DFT results

Task: estimate the r²SCAN+rVV10 result for a Hf atom (in Cl3Hf; bonded to 3 Cl, and to 2 Ge of the surface) of the adsorbed product of the step HfCl4 → HfCl3* + Cl* on bare Ge(100), with buckled dimers (p(2×2)) (coverage 0.78 per nm²) (remark: the product may have lower forms).
Answer: shortest bond length Hf-Cl 2.29 Å, longest bond length Hf-Cl 2.44 Å, shortest bond length Hf-Ge (to the surface) 2.63 Å, longest bond length Hf-Ge (to the surface) 3.02 Å and height above the adsorbate-free surface's top heavy atom 1.3 Å

Q: What does r²SCAN+rVV10 give for a Hf atom (in Cl3Hf; bonded to 3 Cl, and to Si of the surface) of the adsorbed product of the step Si-H* + HfCl4 → Si-HfCl3* + HCl on 4H-SiC(0001), with one H on each top Si atom (coverage 1.02 per nm²) (remark: the product may have lower forms)?
A: The shortest bond length Hf-Cl is 2.29 Å, the longest bond length Hf-Cl is 2.33 Å, the bond length Hf-Si (to the surface) is 2.89 Å and the height above the adsorbate-free surface's top heavy atom is 2.8 Å.

Q: What does r²SCAN+rVV10 give for a Hf atom (in Cl3Hf; bonded to 3 Cl, and to 3 O of the surface) of the adsorbed product of the step O-H* + HfCl4 → O-HfCl3* + HCl on hydroxylated β-Ga2O3(010), with 5.8 terminal OH and 5.8 bridging OH per nm² (coverage 0.73 per nm²) (remark: the product may have lower forms)?
A: The shortest bond length Hf-Cl is 2.38 Å, the longest bond length Hf-Cl is 2.44 Å, the shortest bond length Hf-O (to the surface) is 2.04 Å, the longest bond length Hf-O (to the surface) is 2.19 Å and the height above the adsorbate-free surface's top heavy atom is 0.3 Å.

Task: estimate the r²SCAN+rVV10 result for a Hf atom (in Cl3Hf; bonded to 3 Cl, and to 2 O of the surface) of the adsorbed product of the step O-H* + HfCl4 → O-HfCl3* + HCl on hydroxylated wz-ZnO(0001) (5.6 μ-OH nm⁻²) (coverage 0.92 per nm²) (remark: the slab has an unscreened polarization field; the product may have lower forms).
Answer: shortest bond length Hf-Cl 2.36 Å, longest bond length Hf-Cl 2.63 Å, shortest bond length Hf-O (to the surface) 1.85 Å, longest bond length Hf-O (to the surface) 1.99 Å and height above the adsorbate-free surface's top heavy atom 1.5 Å

Q: What does r²SCAN+rVV10 give for a Hf atom (bonded to 4 Cl, and to N of the surface) of intact adsorbed HfCl4 on (0001) surface of β-Si₃N₄ with NH₂ and NH coverages of 6.0 and 6.0 nm⁻² (coverage 0.67 per nm²)?
A: The shortest bond length Hf-Cl is 2.34 Å, the longest bond length Hf-Cl is 2.36 Å, the bond length Hf-N (to the surface) is 2.34 Å and the height above the adsorbate-free surface's top heavy atom is 2.3 Å.

Q: What does r²SCAN+rVV10 give for a Hf atom (in Cl3Hf; bonded to 3 Cl, and to 2 O and Mo of the surface) of the adsorbed product of the step HfCl4 → HfCl3* + Cl* on Mo(110)-(2×1) with 0.5 ML of O in threefold hollow sites (coverage 0.89 per nm²) (remark: the product may have lower forms)?
A: The shortest bond length Hf-Cl is 2.33 Å, the longest bond length Hf-Cl is 2.62 Å, the shortest bond length Hf-O (to the surface) is 1.96 Å, the longest bond length Hf-O (to the surface) is 2.03 Å, the bond length Hf-Mo (to the surface) is 3.28 Å and the height above the adsorbate-free surface's top heavy atom is 1.4 Å.